DFT results

| formula | system | functional | hole effective mass (harmonic mean over directions) [m₀] |
|---|---|---|---|
| wurtzite boron nitride | (0001) in-plane biaxial strain of -0.75% | mBJ | 0.706 |